{"compound": "Sr₃Pd₂Bi₃ intermetallic", "space_group": "Cmcm, #63", "method": "r2SCAN+rVV10", "remark": "metallic, and in good metals electrons carry most of the heat", "Pugh's ductility index (B/G)": 1.87, "speed of sound (longitudinal) [km/s]": 3.35, "transverse sound velocity [km/s]": 1.87, "v_m [km/s]": 2.09, "characteristic Debye temperature Θ [K]": 203, "minimum lattice contribution to the thermal conductivity [W/m·K]": 0.42}
{"compound": "chromium titanium sulfide (CrTi₆S₁₂)", "space_group": "C2/m, #12", "method": "r2SCAN", "remark": "metallic, and in good metals electrons carry most of the heat", "Pugh's ductility index (B/G)": 1.27, "speed of sound (longitudinal) [km/s]": 5.64, "transverse sound velocity [km/s]": 3.50, "v_m [km/s]": 3.86, "characteristic Debye temperature Θ [K]": 434, "minimum lattice contribution to the thermal conductivity [W/m·K]": 1.0}